DFT results

Task: estimate the HSE06 hybrid DFT result for the Vac(S) defect in Ba2GeS4 in Pnma (remark: further charges may be stable; The perfect crystal gains by a distortion that a defect or a carrier set off in another calculation, so it is probably unstable at 0 K, and these numbers are for the undistorted form; From another starting structure this defect rearranged the whole cell, so a lower form exists, its energies are upper limits, and its levels may be wrong).
Answer: E(2+/+) - E_VBM 1.30 eV, E_CBM - E(2+/+) 2.06 eV, E(+/0) - E_VBM 1.34 eV and donor ionization energy (+/0) 2.03 eV

Q: What does HSE06 hybrid DFT give for the GaAlO3(100) surface in Pna21 (outermost layer 3 O, subsurface 2 O, from the bulk band edges)?
A: The ionisation energy is 8.55 eV.

Q: What does r2SCAN meta-GGA give for the Ca2Pt7AlP3(116) surface in I-4m2 (outermost layer PtP, subsurface 2 Pt)?
A: The workfunction is 4.45 eV.

Task: estimate the r²SCAN with HSE06 band edges result for the Cl(O) defect in α-zinc metaphosphate (site (0.15, 0.26, 0.19), multiplicity 8, Wyckoff letter f).
Answer: E(+/-) - E_VBM 4.82 eV and E_CBM - E(+/-) 2.26 eV